DFT (PBE) gives HfGeO₄ (Pnc2) an effective mass of electrons of 0.50 m0.

DFT (PBEsol) gives Na₂PdC₂ (P-3m1) (under biaxial strain of +2.4% in the (0001) plane, other dimensions fixed) an effective mass of electrons of 0.21 m0.

optB88-vdW predicts that Al4P3As (Amm2) has an effective mass of electrons of 0.32 m0.

DFT (PBEsol) predicts that Li2BiNbO6 (Amm2) (remark: doubtful) has an effective mass of electrons of 0.65 m0.

DFT (PBEsol) predicts that YSc2In3N6 (Imm2) has an effective mass of electrons of 0.26 m0.

DFT (PBE) gives SiGeN₂O (P2₁) (under biaxial strain of +2% in the (100) plane, other dimensions fixed) an effective mass of electrons of 0.41 m0.

LAK predicts that SrZrO₃ (Pm-3m) (at the lattice parameters of SrTiO₃) has an effective mass of electrons of 0.46 m0.

As measured, SiO2 (amorphous) has an electron mass of 0.5 m_e (film, tunnelling effective mass, thermally grown thin oxide, Fowler-Nordheim tunnelling). DFT (r2SCAN) predicts that β-quartz SiO₂ (under biaxial strain of +1.2% in the (0001) plane) has an effective mass of electrons of 0.52 m0.